Simulation summary

Within RPBE on r²SCAN geometries, the Co_N defect in TiN (Fm-3m, no. 225) (remark: not checked against measurements) is found to have a defect formation energy of dissolved Co, chemical potentials set by bulk Co and N2 of 5.06 eV.
Within PBE0-D3(BJ) on r²SCAN+rVV10 geometries, one CO2 molecule in hydrogenated amorphous silicon carbonitride (SiCN:H) with 21% H (modelled as Si46N32C26H28) (at one cell's lowest site, centred 2.24 Å from the nearest atom of the undisturbed glass, closest contact O to H 2.27 Å) (remark: not checked against measurements; the glass is a bond-switching model; bonds of the glass change; for the intact gas, which may also react with the glass; counted from a lower form of the glass) is found to have a gas insertion energy E_ins (w.r.t. the free gas, negative for binding) of -0.41 eV.
an extra Cs atom in organosilicate glass (SiCOH) with CH2 as a quarter of its bridges (charge +1, Fermi level at mid-gap, mean over cells' lowest sites) was studied in r²SCAN+rVV10 on r²SCAN geometries (remark: not checked against measurements; the glass is a bond-switching model), where its incorporation energy with respect to bulk Cs equals -2.10 eV and its E_sol (ref. free Cs atom) equals -2.87 eV.
Within r²SCAN, Tl_i in a-SiCN:H ([H] = 39 at.%) (charge +1, Fermi level at mid-gap, mean over cells' lowest sites) (remark: not checked against measurements; the glass is a bond-switching model; the glass settled further in some cells) is found to have an incorporation energy with respect to bulk Tl of 1.13 eV and an E_sol (ref. free Tl atom) of -0.95 eV.
In interstitial in a-Si2N2O (charge +2, Fermi level at mid-gap, mean over cells' lowest sites) was studied in HSE06 on r²SCAN geometries (remark: not checked against measurements; a learned potential made the glass; the guest binds to a flaw of the glass in some cells), where its E_sol (ref. free In atom) equals 0.81 eV.
an extra Mg atom in hydrogenated amorphous silicon, with 10% H (charge 0, mean over cells' lowest sites) was studied in r²SCAN (remark: not checked against measurements; a learned potential made the glass), where its incorporation energy with respect to bulk Mg equals -0.45 eV and its E_sol (ref. free Mg atom) equals -2.16 eV.
The O–vacancy complex in Pd (Fm-3m, no. 225) (O next to 3 Pd, including the vacancy's formation, O taken from H2O with release of H2) was studied in r²SCAN (remark: not checked against measurements; run without spin, though r2SCAN would give the crystal moments), where its solution energy E_sol excluding zero-point energy equals 3.45 eV and its zero-point-corrected energy of solution ΔE_sol equals 3.22 eV.
Within PBEsol on r²SCAN geometries, the Ge_Ru defect in RuAl (Pm-3m, no. 221) (remark: not checked against measurements) is found to have a dissolution energy of Ge with elemental bulk Ge and Ru as reference states of 0.81 eV.
an extra Ca atom in organosilicate glass (SiCOH) with one methyl group to three Si (charge 0, mean over cells' lowest sites) was studied in HSE06 on r²SCAN geometries (remark: not checked against measurements; the glass is a bond-switching model), where its E_sol (ref. free Ca atom) equals -2.00 eV.
Zn interstitial in a-Si4O5N2 (charge 0, mean over cells' lowest sites) was studied in HSE06 on r²SCAN geometries (remark: not checked against measurements; a learned potential made the glass), where its E_sol (ref. free Zn atom) equals -0.61 eV.
Within rev-vdW-DF2 on r²SCAN+rVV10 geometries, one CH4 molecule in amorphous SiO2 network averaging 1/6 OH group per Si atom (model stoichiometry Si36O75H6) (at one cell's lowest site, centred 3 Å from the nearest atom of the undisturbed glass, closest contact H to O 2.53 Å) (remark: not checked against measurements; the glass is a bond-switching model) is found to have a gas insertion energy E_ins (w.r.t. the free gas, negative for binding) of -0.23 eV.
an extra Zn atom in amorphous SiOₓ with x = 1.75 (charge +1, Fermi level at mid-gap, mean over cells' lowest sites) was studied in DD-PBE0 on r²SCAN geometries (remark: not checked against measurements; the glass is a bond-switching model), where its E_sol (ref. free Zn atom) equals 1.37 eV.